First-principles data

| Compound | Case | Theory | Remark | Result |
|---|---|---|---|---|
| amorphous Hf47Si31Zr22 oxynitride with 33% N | - | r2SCAN+rVV10 | a learned potential made the glass | mass density (ρ) 6.82 g cm⁻³ |
| 46.7Ga2O3·40.2In2O3·13.1ZnO glass | - | r2SCAN+rVV10 | a learned potential made the glass | mass density (ρ) 6.03 g cm⁻³ |
| amorphous In83Si10W7 oxide | - | r2SCAN+rVV10 | a learned potential made the glass | Cahill-Pohl lower limit to the thermal conductivity at 300 K 0.86 W m⁻¹ K⁻¹; Cahill–Pohl κ_min(T → ∞) 0.95 W m⁻¹ K⁻¹; longitudinal elastic wave speed 4.76 km/s; transverse speed of sound 2.41 km/s |
| Sb33Ge10Se57 glass | - | r2SCAN+rVV10 | a learned potential made the glass | mass density (ρ) 5.016 g cm⁻³; modulus of elasticity 19.367 GPa; average CN 2.600; mean bond length 2.591 Å; formation energy per atom -0.169 eV per atom |
| Hf33.33O66.67 glass | Cl at the O position (Cl_O), site-averaged | HSE | this method failed its lab check; a learned potential made the glass; the carrier often lies away from the defect | (+1/0) CTL above the VBM 4.70 eV; donor ionization energy (+1/0) 0.92 eV; acceptor ionization energy (0/-1) 4.67 eV; (0/-1) CTL below the CBM 0.95 eV; (+1/-1) CTL above the VBM 4.68 eV; (+1/-1) CTL below the CBM 0.94 eV |
| amorphous Co59Ta20Fe15B6 | - | r²SCAN | a learned potential made the glass; this method failed its lab check | phonon thermal conductivity at 300 K 0.66 W m⁻¹ K⁻¹ |
| Sb27Ge20Se53 glass | - | r2SCAN+rVV10 | a learned potential made the glass | mass density (ρ) 4.98 g cm⁻³ |
| La40O60 glass | P at the La position (P_La) | HSE | this method failed its lab check; a learned potential made the glass | site-to-site standard deviation of the ε(+2/0) transition level relative to the valence band maximum 0.17 eV |
| Ni76Si12W12 glass | - | r²SCAN | a learned potential made the glass; some cells are partly ordered | mass density (ρ) 10.3 g cm⁻³ |
| Hf0.34Al0.31Si0.29La0.06O1.483N0.222 glass | - | r2SCAN+rVV10 | a learned potential made the glass | average Z*(Al) 2.85 e; average Z*(Hf) 4.59 e; average Z*(La) 4.05 e; average Z*(N) -2.45 e; average Z*(O) -2.10 e; average Z*(Si) 3.29 e |
| Si0.69Al0.31O1.208N0.425 glass | - | r²SCAN | a learned potential made the glass | formation energy per atom -2.413 eV per atom |
| amorphous Hf49Al40Zn11 oxide | - | r2SCAN+rVV10 | a learned potential made the glass; this method failed its lab check; its conductivities tend to be low | harmonic (Allen-Feldman) thermal conductivity at 600 K 1.04 W m⁻¹ K⁻¹ |
| amorphous Si84B16 oxynitride with 74% N | - | r2SCAN+rVV10 | a learned potential made the glass | average Z*(B) 2.15 e; average Z*(N) -2.29 e; average Z*(O) -1.96 e; average Z*(Si) 3.28 e |
| Sb36Se33Te31 glass | - | r2SCAN+rVV10 | a learned potential made the glass | mass density (ρ) 5.542 g cm⁻³; modulus of elasticity 20.852 GPa; mean bond length 2.755 Å; formation energy per atom -0.097 eV per atom |
| Si75B9H16 glass (mass density 2.284 g cm⁻³) | - | r2SCAN+rVV10 | a learned potential made the glass | modulus of elasticity 109.737 GPa; average CN 4.085; mean bond length 2.287 Å; formation energy per atom 0.254 eV per atom; hydrostatic pressure 1.613 GPa |
| La18.18Hf18.18O63.64 glass | Ti at the Hf position (Ti_Hf), site-averaged | HSE | this method failed its lab check; a learned potential made the glass | (+1/0) CTL above the VBM 0.80 eV; donor ionization energy (+1/0) 4.53 eV; acceptor ionization energy (0/-1) 3.96 eV; (0/-1) CTL below the CBM 1.37 eV |
| Ge30Sb13Se44.5S12.5 glass | - | HSE | a learned potential made the glass | calculated E_gap (excl. tail states) 1.980 eV |
| amorphous Si39B35Al26 oxynitride with 38% N | - | r2SCAN+rVV10 | a learned potential made the glass | mass density (ρ) 2.581 g cm⁻³; modulus of elasticity 119.439 GPa; mean number of nearest neighbours around a cation 3.704; mean bond length 1.646 Å; formation energy per atom -2.113 eV per atom |
| amorphous Si74Al26 oxynitride with 35% N | - | HSE | a learned potential made the glass | calculated electronic gap counting tail states 4.397 eV |
| As39Ge24Se37 glass | - | r2SCAN+rVV10 | a learned potential made the glass | electronic dielectric constant 10.2; zero-frequency dielectric constant 14.5 |
| Si63N26H11 glass (mass density 2.630 g cm⁻³) | - | r²SCAN | a learned potential made the glass | zero-frequency dielectric constant 14.972 |
| Al0.62Si0.38O0.793N0.598 glass | - | r2SCAN+rVV10 | a learned potential made the glass; this method failed its lab check; its conductivities tend to be low | harmonic (Allen-Feldman) thermal conductivity at 600 K 1.61 W m⁻¹ K⁻¹ |
| 75ZnO-25Al2O3 glass (mol%) | - | r2SCAN+rVV10 | a learned potential made the glass; this method failed its lab check; its conductivities tend to be low | harmonic (Allen-Feldman) thermal conductivity at 600 K 0.970 W m⁻¹ K⁻¹ |
| 83.5Al2O3-16.5MgO glass (mol%) | - | r2SCAN+rVV10 | a learned potential made the glass; this method failed its lab check; its conductivities tend to be low | harmonic (Allen-Feldman) thermal conductivity at 100 K 0.580 W m⁻¹ K⁻¹; harmonic (Allen-Feldman) thermal conductivity at 150 K 0.936 W m⁻¹ K⁻¹; harmonic (Allen-Feldman) thermal conductivity at 200 K 1.21 W m⁻¹ K⁻¹; harmonic (Allen-Feldman) thermal conductivity at 250 K 1.41 W m⁻¹ K⁻¹; harmonic (Allen-Feldman) thermal conductivity at 400 K 1.75 W m⁻¹ K⁻¹; harmonic (Allen-Feldman) thermal conductivity at 500 K 1.86 W m⁻¹ K⁻¹ |
| 81.6SnO2-11.7Ga2O3-6.7ZrO2 glass (mol%) | - | r2SCAN+rVV10 | a learned potential made the glass | electronic dielectric constant 4.27; zero-frequency dielectric constant 15.8 |
| 74.9ZnO·22.6SnO2·2.6In2O3 glass | - | r2SCAN+rVV10 | a learned potential made the glass | harmonic heat capacity at 100 K 0.208 kJ/(kg K); harmonic heat capacity at 150 K 0.297 kJ/(kg K); harmonic heat capacity at 200 K 0.364 kJ/(kg K); harmonic heat capacity at 250 K 0.412 kJ/(kg K); harmonic heat capacity at 300 K 0.447 kJ/(kg K); harmonic heat capacity at 400 K 0.489 kJ/(kg K) |
| Zr0.52Al0.24Si0.19Hf0.05O1.02N0.574 glass | - | r2SCAN+rVV10 | a learned potential made the glass | harmonic heat capacity at 500 K 0.597 kJ/(kg K); harmonic heat capacity at 600 K 0.624 kJ/(kg K) |
| amorphous Mg70Cu24Ag6 | - | r²SCAN | a learned potential made the glass | mass density (ρ) 3.41 g cm⁻³ |
| 44.9Al2O3-55.1TiO2 glass (mol%) | - | r2SCAN+rVV10 | a learned potential made the glass | mass density (ρ) 3.569 g cm⁻³; modulus of elasticity 153.197 GPa; mean number of nearest neighbours around a cation 5.099; mean bond length 1.876 Å; formation energy per atom -3.254 eV per atom |
| Hf18.18Si18.18N18.18O45.45 glass | Mn at the Si position (Mn_Si), site-averaged | r²SCAN | the same calculation in HSE06 failed its lab check in oxides; a learned potential made the glass | (+1/0) CTL above the VBM 0.34 eV; acceptor ionization energy (0/-1) 0.83 eV; (-1/-2) CTL above the VBM 1.93 eV |
| As46Si21Se33 glass | - | r2SCAN+rVV10 | a learned potential made the glass | electronic dielectric constant 7.87; zero-frequency dielectric constant 9.92 |
| Al25Hf12.5O62.5 glass | Ga at the Al position (Ga_Al) | HSE | this method missed its lab check; a learned potential made the glass; only 2 of 6 sites gave a value | σ of the vertical level E − EV over sites, q = +1 → 0 0.07 eV |